According to r2SCAN+rVV10, Cu₂SnO₅ (P6₃/mmc) has a theoretical density of 6.05 g/cc, an E_hull (compound itself excluded from the hull) of 292 meV atom⁻¹ and a cohesive energy (E_coh) of 4.11 eV/atom.

According to HSE06, Cs₂UO₄ (I4/mmm) has a computed band gap of 3.8 eV.

According to r2SCAN+U, Mg₃MnFe₄Mo₄O₁₆ (C2/m) has an energy gain of the lowest magnetic state found (collinear or noncollinear) over the trial's own order of 14.0 meV per magnetic atom, an energy gain of noncollinear order at fixed geometry of 19.0 meV per magnetic atom, a relative spin angle θ for the closest neighbors that are not collinear of 131 deg, a stabilisation energy of non-collinear magnetic order with respect to the lowest-energy collinear order of 14.0 meV per magnetic atom, an energy lowering from the most stable planar or collinear to a non-coplanar spin structure of 0.0 meV per magnetic atom and a ΔE = E(FM) − E(lowest order, noncollinear included) of 264 meV per magnetic atom.

According to r2SCAN, HfFe7Co8 (Pm-3m) has a volume per atom of 12 Å³ per atom.

According to HSE06, Sr₄RuO₆ (R3̄c) has a computed minimum direct band gap of 1.94 eV.

At the HSE06 level, Li₂Ba₂O₃ (I4/mmm) shows a computed minimum direct band gap of 3.60 eV and a computed SOC-corrected band gap of 3.35 eV.

At the diffusion Monte Carlo on cohesion (with LDA's fixed nodes, against r2SCAN+rVV10) level, Sc₂SeS₂ (C2/c) shows a ΔE_coh (DMC − DFT) of -0.28 eV/atom.

According to r2SCAN, Cu₂MoO₃ (C2/m) (remark: the magnetic order is undecided) has a magnetic moment of 0.2 μB/atom.

At the r2SCAN level, Sr₂ZnSeO₆ (R3̄) shows a magnetic moment of 0.0 μB/atom.

At the r2SCAN+DMFT at 600 K with a fixed double counting, paramagnetic level, La₂Rh₃Bi₂ (I2₁3) shows a paramagnetic DMFT band gap of 0.0 eV, a DFT+DMFT mass enhancement factor of 1.05, a coefficient of the T-linear electronic heat capacity per formula unit in DMFT of 6.3 mJ/(mol K²), a largest instantaneous local magnetic moment along one axis from DMFT of 1.16 Bohr magnetons and a largest PM-state long-lived site magnetic moment along one axis calculated with DMFT of 0.01 Bohr magnetons.

According to r2SCAN, TaVMn₄ (F4̄3m) has a volume per atom of 14 Å³ per atom.

According to r2SCAN+U, Li2NiMn3O8 (P4332) has a formation energy per atom of -2.0 eV/atom.